Mn3Al5N8 (P3m1) was studied in r2SCAN, where its magnetic moment per atom equals 0.00 μB/atom.
Within r2SCAN, ZnBe₃₁O₃₂ (P3m1) is found to have a magnetic moment per atom of 0.00 μB/atom.
Within r2SCAN+rVV10, GaAsSe (R3̄m) is found to have a magnetic moment per atom of 0.00 μB/atom.
InGaS₂ (P2/m) was studied in r2SCAN+rVV10, where its magnetic moment per atom equals 0.00 μB/atom.
Within r2SCAN, SrLa₂Nb₂WO₁₂ (C2/c) is found to have a magnetic moment per atom of 0.00 μB/atom.
Within r2SCAN+U, BiNi2ScO6 (R3) is found to have a magnetic moment per atom of 0.00 μB/atom.
β-tantalum oxynitride (P2₁/c) was studied in r2SCANh, where its magnetic moment per atom equals 0.00 μB/atom.
Within r2SCAN, Ta₅W₄B₂ (P4/mbm) is found to have a magnetic moment per atom of 0.00 μB/atom.
GdBiFe2O6 (Pmc21) was studied in r2SCAN (remark: the magnetic order is undecided), where its magnetic moment per atom equals 0.00 μB/atom.
Ti₄RuOs₃ (Im3̄m) was studied in r2SCAN, where its magnetic moment per atom equals 0.00 μB/atom.
Within r2SCAN, ScHfNb2N4 (P-3m1) is found to have a magnetic moment per atom of 0.00 μB/atom.
Ta₃Zn₂Al₁₀ (C2/m) was studied in r2SCAN, where its magnetic moment per atom equals 0.00 μB/atom.